First-principles data

## aqueous cleavage of the Si-O bond of Si(OH)2F-OSi(OH)3 (a cluster model of SiO2) by water (helped by NH4⁺), 3 further explicit waters, etchant at 1 mol/L, associative path
PBE0-D3(BJ)/SMD//B3LYP-D4 results
remark: this method missed its lab check
Gibbs free energy change for forming the third intermediate (adduct) from the isolated reactants at 25 °C: 55.3 kJ/mol
free energy of the product complex with respect to the isolated reactants at 25 °C: 21.8 kJ/mol

## H₃PO₄-aided reaction of Si(NHSiH₃)₂(OH)-NHSiH₃ (SiN cluster model) with liquid water to break the Si-N bond, 3 further explicit waters, etchant at 1 mol/L, associative path
r²SCAN-D4/SMD//B3LYP-D4 results
remark: this method missed its lab check
Gibbs free energy change for forming the third intermediate (adduct) from the isolated reactants at 25 °C: 25.2 kJ/mol
ΔG_TS4 relative to the sum of the isolated reactants (transfer of 2 H, T = 25 °C): 21.5 kJ/mol
ΔG(separated reactants → adduct Int4) at 25 °C: 15.9 kJ/mol
ΔG for forming the fifth intermediate, an adduct, from the separate reactants at 25 °C: 3.2 kJ/mol
ΔG(isolated reactants → TS6) at 25 °C with the Si-N bond breaking in TS6: 21.4 kJ/mol
free energy of the product complex with respect to the isolated reactants at 25 °C: -25.2 kJ/mol

## the aqueous cleavage of the Si-N bond of Si(NH2)2F-NHSiH3 (a cluster model of silicon nitride) by H3PO4, 1 further explicit water, etchant at 1 mol/L, associative path
LC-ωPBE-D3(BJ)/SMD//B3LYP-D4 results
remark: this method missed its lab check
Gibbs free energy change for forming the third intermediate (adduct) from the isolated reactants at 25 °C: -75.2 kJ/mol
ΔG(separated reactants → adduct Int4) at 25 °C: -84.5 kJ/mol
ΔG for forming the fifth intermediate, an adduct, from the separate reactants at 25 °C: -107.3 kJ/mol
ΔG(isolated reactants → TS6) at 25 °C with the Si-N bond breaking in TS6: -74.2 kJ/mol
free energy of the product complex with respect to the isolated reactants at 25 °C: -101.9 kJ/mol

## H₃PO₄-induced splitting of the Si–N bond in a water-solvated silicon nitride cluster (Si(OH)₃-NHSiF₃), 3 further explicit waters, etchant at 1 mol/L, associative path
ωB97M-V/C-PCM//B3LYP-D4 results
remark: this method missed its lab check
Gibbs free energy change for forming the third intermediate (adduct) from the isolated reactants at 25 °C: 63.5 kJ/mol
Gibbs energy of the fourth transition state relative to the separated reactants (Si-N breaks and 2 H transfers, 25 °C): 65.3 kJ/mol
free energy of the product complex with respect to the isolated reactants at 25 °C: -13.7 kJ/mol

## aqueous cleavage of the Al-O bond of Al(OH)2(H2O)-OSi(OH)3 (a cluster model of a silicate of Al) by HF2⁻ with NH4⁺, 3 further explicit waters, etchant at 1 mol/L, its parts already together, a path on which the metal first binds the new group
LC-ωPBE-D3(BJ)/SMD//B3LYP-D4 results
remark: this method missed its lab check; includes the metal's uptake of water; the metal may hold too few waters; forms with a further bridge, which can be much lower, were left out
IM3 free energy (ΔG) measured from the separate reactants at 25 °C with a new group other than water attached to the metal before bond cleavage: -39.8 kJ/mol
free energy of the product complex with respect to the isolated reactants at 25 °C: -51.9 kJ/mol

## the aqueous cleavage of the Si-N bond of Si(NH2)2(OH)-NHSiH3 (a cluster model of silicon nitride) by water (helped by H2PO4⁻), 3 further explicit waters, etchant at 1 mol/L, associative path
LC-ωPBE-D3(BJ)/SMD//B3LYP-D4 results
remark: this method missed its lab check
Gibbs free energy change for forming the third intermediate (adduct) from the isolated reactants at 25 °C: -25.5 kJ/mol
ΔG(separated reactants → adduct Int4) at 25 °C: -48.1 kJ/mol
Gibbs free energy of the fifth transition state (Si–O bond cleavage) relative to the separated reactants at 25 °C: 3.5 kJ/mol
ΔG for forming the fifth intermediate, an adduct, from the separate reactants at 25 °C: -39.5 kJ/mol
Gibbs energy of the sixth transition state relative to the separated reactants (H transfer, 25 °C): -11.3 kJ/mol
G(Int6, adduct) − G(separated reactants) at 25 °C: -12.7 kJ/mol

## the aqueous cleavage of the In-O bond of In(OH)2(H2O)-OZn(OH)(H2O)2 (a cluster model of an oxide of In, Ga, Zn or Sn, such as IGZO or ITO) by HF2⁻, 3 further explicit waters, etchant at 1 mol/L, a path on which the metal first binds the new group
r²SCAN-D4/SMD//B3LYP-D4 results
remark: this method missed its lab check; includes the metal's uptake of water; the metal may hold too few waters; forms with a further bridge, which can be much lower, were left out
IM3 free energy (ΔG) measured from the separate reactants at 25 °C with a new group other than water attached to the metal before bond cleavage: -37.8 kJ/mol
Gibbs free energy of the fourth transition state (In-O bond cleavage) relative to the separated reactants at 25 °C: -28.9 kJ/mol
free energy of the product complex with respect to the isolated reactants at 25 °C: -37.2 kJ/mol

## the aqueous cleavage of the Hf-O bond of Hf(OH)3-OHf(OH)3 (a cluster model of HfO2) by HF2⁻, 3 further explicit waters, etchant at 1 mol/L, a path on which the metal first binds the new group
PBE0-D3(BJ)/SMD//B3LYP-D4 results
remark: this method missed its lab check; includes the metal's uptake of water; the metal may hold too few waters; forms with a further bridge, which can be much lower, were left out
IM3 free energy (ΔG) measured from the separate reactants at 25 °C with a new group other than water attached to the metal before bond cleavage: -137.2 kJ/mol
Gibbs free energy of the fourth transition state (Hf-O bond cleavage) relative to the separated reactants at 25 °C: -93.9 kJ/mol
free energy of the product complex with respect to the isolated reactants at 25 °C: -100.9 kJ/mol